Calculated properties

Ag2HgSiSe3Te (space group Cm), +0.75% biaxial strain in the (010) plane; r²SCAN; energy relative to the unstrained cell 0.666 meV/atom; mean in-plane stress, positive in tension 0.545 GPa
iron cobalt germanide FeCo2Ge4 (space group #12), +2.4% (001) biaxial strain; MACE-MPA-0 (machine-learned potential); energy relative to the unstrained cell 7.740 meV/atom; mean in-plane stress, positive in tension 3.382 GPa